Calculated properties

| Crystal | Symmetry | Method | Result |
|---|---|---|---|
| Ba2YV2F11 | P32 | HSE06 | largest unsigned sphere-projected magnetic moment among vanadium sites 2.24 μ_B |
| Sr2LaV3O9 | C2/m | HSE06 | largest unsigned sphere-projected magnetic moment among vanadium sites 1.38 μ_B |
| Cu2MgMn3O8 | No. 212 | HSE06 | largest unsigned sphere-projected magnetic moment among manganese sites 2.85 μ_B; largest unsigned sphere-projected magnetic moment among copper sites 0.18 μ_B |
| Ba2V2O5 | No. 123 | HSE06 | largest unsigned sphere-projected magnetic moment among vanadium sites 1.47 μ_B |
| CeScO3 | Pnma | HSE06 | largest unsigned sphere-projected magnetic moment among cerium sites 0.94 μ_B |
| Ba3FeF9 | No. 62 | HSE06 | largest unsigned sphere-projected magnetic moment among iron sites 4.08 μ_B; largest unsigned sphere-projected magnetic moment among fluorine sites 0.11 μ_B |
| Li2ScOsO6 | No. 14 | HSE06 | largest unsigned sphere-projected magnetic moment among osmium sites 0.45 μ_B |
| Rb4Pd3Br10 | No. 139 | HSE06 | largest unsigned sphere-projected magnetic moment among palladium sites 0.85 μ_B |
| Cs3CuCl5 | Ibam | HSE06 | largest unsigned sphere-projected magnetic moment among copper sites 0.70 μ_B |
| PdIrBr6 | No. 12 | HSE06 | largest unsigned sphere-projected magnetic moment among iridium sites 0.46 μ_B; largest unsigned sphere-projected magnetic moment among bromine sites 0.13 μ_B |
| Rb2NiCl5 | No. 107 | HSE06 | largest unsigned sphere-projected magnetic moment among nickel sites 1.02 μ_B; largest unsigned sphere-projected magnetic moment among chlorine sites 0.10 μ_B |
| YRuF6 | No. 12 | HSE06 | largest unsigned sphere-projected magnetic moment among ruthenium sites 0.65 μ_B |
| TlPbMnBr5 | C2/c | HSE06 | largest unsigned sphere-projected magnetic moment among manganese sites 4.43 μ_B |
| Rb4MnBr7 | C2/m | HSE06 | largest unsigned sphere-projected magnetic moment among manganese sites 3.98 μ_B |
| KNaFeO3 | C2/c | HSE06 | largest unsigned sphere-projected magnetic moment among iron sites 3.09 μ_B; largest unsigned sphere-projected magnetic moment among oxygen sites 0.20 μ_B |
| NaAg2ZnBr6 | No. 15 | HSE06 | largest unsigned sphere-projected magnetic moment among bromine sites 0.20 μ_B; largest unsigned sphere-projected magnetic moment among silver sites 0.16 μ_B |
| K2CoBr6 | R-3m | HSE06 | largest unsigned sphere-projected magnetic moment among cobalt sites 1.98 μ_B; largest unsigned sphere-projected magnetic moment among bromine sites 0.12 μ_B |
| CsAgZnCl5 | C2/c | HSE06 | largest unsigned sphere-projected magnetic moment among silver sites 0.36 μ_B |
| Rb2BaAcF8 | No. 119 | HSE06 | largest unsigned sphere-projected magnetic moment among fluorine sites 0.13 μ_B |
| CaNbO3 | No. 161 | HSE06 | largest unsigned sphere-projected magnetic moment among niobium sites 0.48 μ_B |
| Ba2RhO4 | No. 142 | HSE06 | largest unsigned sphere-projected magnetic moment among rhodium sites 0.50 μ_B; largest unsigned sphere-projected magnetic moment among oxygen sites 0.15 μ_B |
| Ca2MnBr6 | No. 12 | HSE06 | largest unsigned sphere-projected magnetic moment among manganese sites 4.58 μ_B |
| HgNbBr6 | No. 12 | HSE06 | largest unsigned sphere-projected magnetic moment among niobium sites 0.62 μ_B |
| SrMgRu2O8 | No. 164 | HSE06 | largest unsigned sphere-projected magnetic moment among ruthenium sites 0.81 μ_B; largest unsigned sphere-projected magnetic moment among oxygen sites 0.27 μ_B |
| cobaltous chromate (CoCrO4) | No. 63 | HSE06 | largest unsigned sphere-projected magnetic moment among cobalt sites 2.60 μ_B |
| Ba2MgV2Si4O14 | No. 1 | HSE06 | largest unsigned sphere-projected magnetic moment among vanadium sites 1.47 μ_B |
| CaZnMn(AsO4)2(OH)·H2O | P1 | HSE06 | largest unsigned sphere-projected magnetic moment among manganese sites 3.33 μ_B |
| Co2PaO4 | Imma | HSE06 | largest unsigned sphere-projected magnetic moment among cobalt sites 2.59 μ_B |
| Cs2KMo3F12 | No. 166 | HSE06 | largest unsigned sphere-projected magnetic moment among molybdenum sites 1.69 μ_B |
| Y2NiCoO6 | No. 14 | HSE06 | largest unsigned sphere-projected magnetic moment among nickel sites 1.61 μ_B; largest unsigned sphere-projected magnetic moment among cobalt sites 1.24 μ_B |
| Ac2CuO4 | No. 139 | HSE06 | largest unsigned sphere-projected magnetic moment among copper sites 0.68 μ_B |
| ZnCo3O7 | No. 148 | HSE06 | largest unsigned sphere-projected magnetic moment among cobalt sites 0.95 μ_B |